r2SCAN+D4 gives As4Te3S3 (Cm) (+2.4% biaxial strain in the (001) plane) (remark: doubtful) an effective mass of electrons of 0.28 m₀.
r2SCAN+rVV10 gives CaPbTl$_{2}$Se$_{2}$Br$_{2}$ (R3m, No. 160) an effective mass of electrons of 0.53 m₀.
r2SCAN+D4 predicts that C$_{6}$H$_{13}$ClN$_{2}$ (Cmc2$_{1}$, No. 36) (P = 2 GPa) has an effective mass of electrons of 1.10 m₀.
rVV10 gives C4H4I2HgN2 (C2/c) an effective mass of electrons of 0.50 m₀.
r2SCAN predicts that PbBi$_{3}$Fe$_{3}$TiO$_{12}$ (R3, No. 146) (remark: doubtful) has an effective mass of electrons of 2.80 m₀.
HSE06 gives AlB$_{3}$N$_{4}$ (Cm, No. 8) an effective mass of electrons of 0.65 m₀.
optB86b-vdW predicts that C$_{18}$H$_{8}$B$_{2}$N$_{4}$O$_{4}$ (P$\bar{1}$, No. 2) (P = 3 GPa) (remark: doubtful) has an effective mass of electrons of 2.11 m₀.
LAK predicts that delafossite CuAlO$_{2}$ (R$\bar{3}$m, No. 166) (uniaxial [0001] strain of +2%, laterally clamped) has an effective mass of electrons of 0.67 m₀.
PBEsol gives Al$_{2}$Se$_{3}$S$_{2}$ (Cm, No. 8) (uniaxial [010] strain of +2%, laterally clamped) an effective mass of electrons of 0.63 m₀.
r2SCAN predicts that Sr$_{2}$CuSb (Fm$\bar{3}$m, No. 225) has an effective mass of electrons of 0.18 m₀.
N12 gives SnTeS$_{4}$ (P2/m, No. 10) (+3% shear deformation between [100] and [010]) an effective mass of electrons of 0.51 m₀.
mTASK gives SrSbO3 (C2/m) an effective mass of electrons of 0.31 m₀.
r2SCAN gives K2ZnCdAs2 (P-4m2) an effective mass of electrons of 0.15 m₀.
SCAN+rVV10 predicts that Hg$_{2}$Mg$_{3}$S$_{4}$Se (R3m, No. 160) (+3% shear deformation between [11$\bar{2}$0] and [0001]) has an effective mass of electrons of 0.14 m₀.
r2SCAN predicts that CdZn$_{3}$Se$_{2}$Te$_{2}$ (R3m, No. 160) has an effective mass of electrons of 0.11 m₀.
HSE06 predicts that cubic Si$_{3}$N$_{4}$ (-1.6% uniaxial deformation along [110]) (remark: doubtful: the differences between the cells may be largely numerical noise or rounding) has an effective mass of electrons of 0.37 m₀. When Si3N4 (amorphous) is measured, the electron mass is 0.5 m_e (film, approximate value).